Simulation summary

We ran r²SCAN on SrCu2GeP in I4mm and found that its volumetric mass density is 6.065 g/cm^3, its avg. NN distance r_NN is 2.588 Å, its a-axis length is 4.159 Å, its unit-cell parameter c is 10.08 Å and its average nearest-neighbor distance at the 4-coordinate Cu site is 2.445 Å.

When Ga4Al2P5Sb in P3m1 (at the lattice parameters of Ga4Al2As5Sb) is calculated with r²SCAN (remark: doubtful: differences from other cells or methods may come from unequal k-meshes, smearings or other settings; without LO-TO splitting), the highest-frequency Γ mode without LO–TO splitting is 391 cm^-1.

When Ba3Tl2O6 in I4/mmm is calculated with rSCAN, the calculated E_g is 0.00 eV.

When Cu2HgSiSe2Te2 in Fmm2 is calculated with HSE06, the calculated smallest direct gap is 0.840 eV.